compound, space group, method, result
Ga₂IrHf, #63, r2SCAN, modulus of the iridium nuclear quadrupole coupling e²Qq/h 345 MHz; highest Ir NQR frequency 181 MHz
CaSr₇N₃, #156, r2SCAN+rVV10, modulus of the nitrogen nuclear quadrupole coupling e²Qq/h 0.227 MHz; highest N NQR frequency 0.223 MHz
AuRhNiHf, #47, r2SCAN, modulus of the gold nuclear quadrupole coupling e²Qq/h 138 MHz; highest Au NQR frequency 70.0 MHz
AuPd₂Mg₆, #164, r2SCAN, modulus of the gold nuclear quadrupole coupling e²Qq/h 52.0 MHz; highest Au NQR frequency 26.0 MHz
AuBaH₂, #14, r2SCAN, modulus of the gold nuclear quadrupole coupling e²Qq/h 1108 MHz; highest Au NQR frequency 557 MHz
SnZnAuZr, #47, r2SCAN, modulus of the gold nuclear quadrupole coupling e²Qq/h 237 MHz; highest Au NQR frequency 120 MHz
HgMgTe₂, #122, r2SCAN+rVV10, modulus of the mercury nuclear quadrupole coupling e²Qq/h 2.65 MHz; highest Hg NQR frequency 1.33 MHz
Al₃Au₃Mn₂, #193, r2SCAN, modulus of the gold nuclear quadrupole coupling e²Qq/h 285 MHz; highest Au NQR frequency 150 MHz
In₃Au₂Hf₃, #189, r2SCAN, modulus of the gold nuclear quadrupole coupling e²Qq/h 23.7 MHz; highest Au NQR frequency 11.9 MHz
RuIrBi6, C2/m, r2SCAN+rVV10, modulus of the iridium nuclear quadrupole coupling e²Qq/h 50.5 MHz; highest Ir NQR frequency 25.2 MHz
IrLi₃Na₂O₆, #12, r2SCAN, modulus of the iridium nuclear quadrupole coupling e²Qq/h 183 MHz; highest Ir NQR frequency 91.7 MHz
Sn₆Au₂Pd, #12, r2SCAN, modulus of the gold nuclear quadrupole coupling e²Qq/h 62.8 MHz; highest Au NQR frequency 31.5 MHz
C₆H₄BrHgNO₂, #15, r2SCAN+rVV10, modulus of the mercury nuclear quadrupole coupling e²Qq/h 191 MHz; highest Hg NQR frequency 99.8 MHz
AuFeY₂C, #123, r2SCAN, modulus of the gold nuclear quadrupole coupling e²Qq/h 27.9 MHz; highest Au NQR frequency 14.0 MHz
BaAuSbSe3, P21/m, r2SCAN+rVV10, modulus of the gold nuclear quadrupole coupling e²Qq/h 113 MHz; highest Au NQR frequency 60.3 MHz
AgOsLa₂C, #123, r2SCAN, modulus of the osmium nuclear quadrupole coupling e²Qq/h 1900 MHz; highest Os NQR frequency 950 MHz